{"compound": "Al7 Au3 Ho1", "space_group": "R-3c, #167", "method": "r2SCAN", "average QTAIM atomic volume of Ho [Å3]": 16.6, "average QTAIM atomic volume of Au [Å3]": 36.0, "average QTAIM atomic volume of Al [Å3]": 10.1}
{"compound": "CaY2HfO6", "space_group": "R3", "method": "r2SCAN", "average QTAIM atomic volume of Ca [Å3]": 11.8, "average QTAIM atomic volume of Y [Å3]": 12.9, "average QTAIM atomic volume of Hf [Å3]": 10.3, "average QTAIM atomic volume of O [Å3]": 15.3}
{"compound": "thiospinel CoRh2S4", "space_group": "Fd-3m, #227", "method": "r2SCAN", "average QTAIM atomic volume of Co [Å3]": 13.4, "average QTAIM atomic volume of Rh [Å3]": 13.6, "average QTAIM atomic volume of S [Å3]": 19.4}
{"compound": "Co1 F6 Y1", "space_group": "C2, #5", "method": "r2SCAN+U", "average QTAIM atomic volume of Y [Å3]": 12.6, "average QTAIM atomic volume of Co [Å3]": 7.1, "average QTAIM atomic volume of F [Å3]": 15.1}